hydroxylated α-quartz SiO2(10-10) with 7.6 vicinal silanols nm⁻², etch step (*O)3SiF + Cl2(g) → (*O)2SiClF + *OCl (Cl2 breaking the Si-O back bond), cell area 1.31 nm² by HSE06-D3(BJ)//r2SCAN+rVV10 with a CCSD(T) cluster correction (remark: not checked against measurements; the reference surface relaxed to a lower form) -> energy of adsorption before reaction (negative = favourable) -0.32 eV, E_rxn (product minus isolated reactants) 2.57 eV
Si(100)-(2×1), with one F on each dimer atom, etch step F2(g) → F (on a further Si) + F (on the site's own Sn and its neighbour Si), with the surface's Sn-Si parted (the first reaction of F2 near the Sn-Si back bond of (*Si)2(*SiF)SnF; Sn in place of the reacting Si atom), 1.18 nm² cell by rev-vdW-DF2//r2SCAN+rVV10 (remark: not checked against measurements) -> energy of adsorption before reaction (negative = favourable) -0.17 eV, E_rxn (product minus isolated reactants) -6.49 eV
Ge(110) with a monolayer of H (one on each outermost Ge atom), etch step (*Ge)(*GeH)2Ge• + NF3(g) → (*Ge)(*GeH)2GeF + NF2(g) (the dangling bond taking F from NF3), cell area 1.36 nm² by HSE06-D3(BJ)//r2SCAN+rVV10 (remark: not checked against measurements) -> energy of adsorption before reaction (negative = favourable) -0.12 eV, ΔE_rxn with reactants and products at infinite separation -2.30 eV, adsorbed product complex energy with respect to the isolated reactants -2.41 eV, energy required to desorb the volatile reaction product 0.11 eV